Simulation summary

ωB97M-V/SMD//B3LYP-D4 predicts that the aqueous cleavage of the Si-O bond of Si(OSiH3)2(NH2)-OSiH3 (a cluster model of silicon oxynitride) by acid hydrolysis with H3O⁺ (3 further explicit waters, etchant at 1 mol/L, associative path) (remark: this method missed its lab check) has an electronic energy of INT3 (adduct) relative to the separated reactants of -60.9 kJ mol⁻¹, an electronic energy of the fourth saddle point (Si–O dissociation step) relative to the separated-reactant asymptote of -57.9 kJ mol⁻¹ and an electronic energy of the product complex relative to the isolated reactants of -60.2 kJ mol⁻¹.

ωB97M-V/SMD//B3LYP-D4 predicts that Si-N bond scission by aqueous HF in Si(NH2)3-NHSi(OH)3 (a model cluster for Si3N4) (associative attack at 1 molar etchant, with 3 more water molecules included explicitly) (remark: this method missed its lab check) has an electronic energy of INT3 (adduct) relative to the separated reactants of -88.4 kJ mol⁻¹, an electronic energy of the fourth saddle point (Si–N dissociation step) relative to the separated-reactant asymptote of -84.3 kJ mol⁻¹ and an electronic energy of the product complex relative to the isolated reactants of -163.8 kJ mol⁻¹.

ωB97M-V/SMD//B3LYP-D4 predicts that aqueous-phase scission of the silicon–tin bond in SiH<sub>2</sub>(OH)-SnH<sub>3</sub> (a molecular model for SiGeSn) by HF (3 further explicit waters, etchant at 1 mol/L, associative path) (remark: this method missed its lab check) has an electronic energy of the third intermediate relative to the separated reactants (with the bond broken and a new group on the center) of -35.5 kJ/mol, an E<sub>el</sub>(TS4, H transfer) − E<sub>el</sub>(separated reactants) of -16.8 kJ mol⁻¹ and an electronic energy of the product complex relative to the isolated reactants of -126.1 kJ mol⁻¹.

ωB97M-V/SMD//B3LYP-D4 gives the aqueous cleavage of the Si-O bond of SiF2-O in the ring SiF2O(SiH2O)3 (a cluster model of SiO2) by HF2⁻ (3 further explicit waters, etchant at 1 mol/L, associative path) (remark: this method missed its lab check) an electronic energy of INT3 (adduct) relative to the separated reactants of -100.0 kJ mol⁻¹, an electronic energy of the fourth saddle point (Si–O dissociation step) relative to the separated-reactant asymptote of -79.2 kJ mol⁻¹ and an electronic energy of the product complex relative to the isolated reactants of -93.7 kJ mol⁻¹.

ωB97M-V/SMD//B3LYP-D4 predicts that the aqueous reaction Ge(OH)<sub>3</sub>-NH<sub>2</sub> + F⁻ (Ge–N cleavage, cluster model of an oxidized Ge nitride surface) (3 further explicit waters, etchant at 1 mol/L, associative path) (remark: this method missed its lab check) has an electronic energy of INT3 (adduct) relative to the separated reactants of -57.2 kJ mol⁻¹, an electronic energy of the fourth saddle point (Ge–N dissociation step) relative to the separated-reactant asymptote of -35.0 kJ mol⁻¹ and an electronic energy of the product complex relative to the isolated reactants of -82.3 kJ mol⁻¹.

ωB97M-V/SMD//B3LYP-D4 predicts that acid hydrolysis of the Si–O bond in the SiO<sub>2</sub> cluster model Si(OH)F<sub>2</sub>-OSi(OH)<sub>3</sub> by aqueous H<sub>3</sub>O⁺ (3 further explicit waters, etchant at 1 mol/L, associative path) (remark: this method missed its lab check; probably too high, as the hydronium must stay beside the bond) has an electronic energy of INT3 (adduct) relative to the separated reactants of -13.4 kJ mol⁻¹, an electronic energy of the fourth saddle point (Si–O dissociation step) relative to the separated-reactant asymptote of -8.7 kJ mol⁻¹ and an electronic energy of the product complex relative to the isolated reactants of -28.9 kJ mol⁻¹.

ωB97M-V/SMD//B3LYP-D4 predicts that aqueous-phase scission of the silicon–nitrogen bond in Si(NH<sub>2</sub>)<sub>3</sub>-N(CH<sub>3</sub>)SiH<sub>3</sub> (a molecular model for SiCN) by HF (3 further explicit waters, etchant at 1 mol/L, associative path) (remark: this method missed its lab check) has an electronic energy of INT3 (adduct) relative to the separated reactants of -86.1 kJ mol⁻¹, an electronic energy of the fourth saddle point (Si–N dissociation step) relative to the separated-reactant asymptote of -76.1 kJ mol⁻¹ and an electronic energy of the product complex relative to the isolated reactants of -149.8 kJ mol⁻¹.

ωB97M-V/SMD//B3LYP-D4 gives the aqueous cleavage of the Si-N bond of Si(NH2)2(OH)-NHSiH3 (a cluster model of silicon nitride) by water (helped by NH4⁺) (3 further explicit waters, etchant at 1 mol/L, associative path) (remark: this method missed its lab check) an electronic energy of INT3 (adduct) relative to the separated reactants of -64.8 kJ mol⁻¹, an electronic energy of the fourth saddle point (Si–N dissociation step) relative to the separated-reactant asymptote of -56.4 kJ mol⁻¹ and an electronic energy of the product complex relative to the isolated reactants of -129.8 kJ mol⁻¹.

ωB97M-V/SMD//B3LYP-D4 gives the aqueous cleavage of the Si-N bond of Si(NH2)3-NHSiH3 (a cluster model of silicon nitride) by OH⁻ with N(CH3)4⁺ (3 further explicit waters, etchant at 1 mol/L, its parts already together, associative path) (remark: this method missed its lab check) an electronic energy of INT3 (adduct) relative to the separated reactants of -11.5 kJ mol⁻¹, an E<sub>el</sub>(TS4, H transfer) − E<sub>el</sub>(separated reactants) of -6.4 kJ mol⁻¹, an electronic energy of INT4 (adduct) relative to the separated reactants of -23.8 kJ mol⁻¹, a ΔE<sub>elec</sub> of TS5 (Si-N bond rupture) relative to infinitely separated reactants of -6.5 kJ mol⁻¹ and an electronic energy of the product complex relative to the isolated reactants of -90.6 kJ mol⁻¹.

ωB97M-V/SMD//B3LYP-D4 gives the aqueous cleavage of the Ge-O bond of Ge(OH)F2-OGe(OH)3 (a cluster model of GeO2) by HF (3 further explicit waters, etchant at 1 mol/L, associative path) (remark: this method missed its lab check) an electronic energy of INT3 (adduct) relative to the separated reactants of -88.5 kJ mol⁻¹, an E<sub>el</sub>(TS4, H transfer) − E<sub>el</sub>(separated reactants) of -76.4 kJ mol⁻¹, an electronic energy of INT4 (adduct) relative to the separated reactants of -77.0 kJ mol⁻¹, a ΔE<sub>elec</sub> of TS5 (Ge-O bond rupture) relative to infinitely separated reactants of -66.7 kJ mol⁻¹ and an electronic energy of the product complex relative to the isolated reactants of -89.0 kJ mol⁻¹.

ωB97M-V/SMD//B3LYP-D4 gives aqueous-phase scission of the silicon–oxygen bond in SiF<sub>3</sub>-OSi(OH)<sub>3</sub> (a molecular model for SiO<sub>2</sub>) by H<sub>3</sub>PO<sub>4</sub> (3 further explicit waters, etchant at 1 mol/L, associative path) (remark: this method missed its lab check) an electronic energy of INT3 (adduct) relative to the separated reactants of -59.9 kJ mol⁻¹, an E<sub>el</sub>(TS4, H transfer) − E<sub>el</sub>(separated reactants) of -38.9 kJ mol⁻¹, an electronic energy of INT4 (adduct) relative to the separated reactants of -45.4 kJ mol⁻¹, a ΔE<sub>elec</sub> of TS5 (Si-O bond rupture) relative to infinitely separated reactants of -39.3 kJ mol⁻¹ and an electronic energy of the product complex relative to the isolated reactants of -51.0 kJ mol⁻¹.

ωB97M-V/SMD//B3LYP-D4 predicts that the aqueous cleavage of the Sn-O bond of Sn(CH3)(OH)2-OSn(OH)2CH3 (a cluster model of a tin-oxo resist) by HF2⁻ (3 further explicit waters, etchant at 1 mol/L, a path on which the metal first binds the new group) (remark: this method missed its lab check; includes the metal's uptake of water; the metal may hold too few waters; forms with a further bridge, which can be much lower, were left out) has an electronic energy of the third intermediate relative to the separated reactants (with the bond whole and a new group other than water on the metal) of -133.0 kJ/mol, an electronic energy of the fourth saddle point (Sn–O dissociation step) relative to the separated-reactant asymptote of -93.5 kJ mol⁻¹ and an electronic energy of the product complex relative to the isolated reactants of -119.7 kJ mol⁻¹.